{"compound": "PtNi3Si2", "space_group": "P4mm", "system": "Ge substituting for Si (next to 5 Ni and 4 Pt), 1 in 8", "method": "HISS", "density of states within about 0.4 eV of the Fermi level [states/eV per atom]": 0.130}
{"compound": "SnIrSe₄", "space_group": "No. 12", "system": "two-dimensional crystal, 4 ML", "method": "LDA", "density of states within about 0.2 eV of the Fermi level [states/eV per atom]": 0.596}
{"compound": "rhodium trifluoride", "space_group": "No. 227", "system": "neutral F-site vacancy, supercell of 32 atoms, under fluorine-rich conditions", "method": "LDA", "remark": "doubtful: it includes the strain energy of another functional's geometry", "defect formation energy [eV]": 4.3}
{"compound": "Cd₃SSeTe", "space_group": "No. 186", "system": "(101̄0) face, 11.3 Å thick film", "method": "mBEEF", "ionization energy [eV]": 5.6}